DFT results

According to rev-vdW-DF2, CHCHCCHCHC adsorbed on the Ru (10-11) facet (remark: this method missed its lab check) has a formation energy ΔE_f with respect to gaseous CH4 and H2 of 4.17 eV. According to optB88-vdW//rev-vdW-DF2, MeCp adsorbed on Rh(211) (remark: the same calculation in rev-vdW-DF2 missed its lab check) has a formation energy ΔE_f with respect to gaseous CH4 and H2 of 3.93 eV. At the rev-vdW-DF2 level, CH3C(O)2CHC(C)O adsorbed on the Mo (110) facet (remark: this method missed its lab check) shows a reaction energy to form it from the gases CH4, H2O and H2 of 2.75 eV. According to HSE, the fluorine-on-oxygen substitutional defect in InGaZnO4 (amorphous) (at an O site originally bonded to Ga at 1.92 Å, Zn at 2.00 Å, Ga at 2.11 Å, In at 2.25 Å, Fermi level at the conduction band minimum, against ½F2 and ½O2) (remark: a learned potential made the glass; not checked against measurements; one site in one model) has a formation energy in charge state +1 of -0.88 eV and a formation energy in charge state -1 of 0.58 eV. According to RPBE//rev-vdW-DF2, atomic H adsorbed on Si-terminated tetragonal MoSi2(112) precovered with 14.5 Si per nm² (1.24 nm² cell) (remark: the same calculation in rev-vdW-DF2 missed its lab check on clean surfaces; the layer is metastable) has a formation energy referenced to gas-phase H2 of -0.64 eV and a change in E_ads with respect to the pristine surface (positive = less strongly bound) of -0.17 eV. According to rev-vdW-DF2, Ni(dmap) adsorbed on Si-terminated NiSi2(111) (dmap: 1-dimethylamino-2-propoxide) (remark: this method missed its lab check) has a ΔE_f (vs. Ni(s), CH4(g), H2O(g), NH3(g), H2(g)) of 2.20 eV. According to optB88-vdW//rev-vdW-DF2, Ir(hfac) adsorbed on Ir(111) (hfac: hexafluoroacetylacetonate) (remark: the same calculation in rev-vdW-DF2 missed its lab check) has a ΔE_f (vs. Ir(s), H2O(g), CH4(g), HF(g), H2(g)) of 9.50 eV. According to optB88-vdW//rev-vdW-DF2, adsorbed NiI on Ni/Si-terminated NiSi(111) (remark: the same calculation in rev-vdW-DF2 missed its lab check) has an E_f [reference phases: Ni(s), HI(g), H2(g)] of -2.28 eV.